- amorphous InZnO_x (In/Zn = 1/2), Zn atom (bonded to 5 O; to 4 O without the defect; 3.19 Å from the defect) at an O vacancy (charge +2; the missing O was bonded to 2 In and 2 Zn; nearest metals Zn at 1.7 Å, In at 2.2 Å, In at 2.3 Å, Zn at 2.9 Å and Zn at 3.2 Å): r²SCAN (remark: such values missed their lab check; a learned potential made the glass; the sign means little, as η is near 1) ⁶⁷Zn quadrupolar coupling constant C_Q -14.0 MHz, electric field gradient asymmetry parameter 0.90
- amorphous GaZnO_x (Ga/Zn = 1/2), Zn atom (bonded to 4 O; 3.01 Å from the defect) at an O vacancy holding one H (charge -1; as H on metal; the missing O was bonded to 1 Ga and 3 Zn; nearest metals Zn at 1.7 Å, Ga at 1.9 Å, Zn at 1.9 Å, Zn at 2.0 Å and Zn at 3.5 Å): r²SCAN (remark: such values missed their lab check; a learned potential made the glass; it may ionize in a larger cell; metals trap two of the electrons, and in HSE06 such forms are almost never as stable as charge +1) ⁶⁷Zn quadrupolar coupling constant C_Q 14.2 MHz, electric field gradient asymmetry parameter 0.17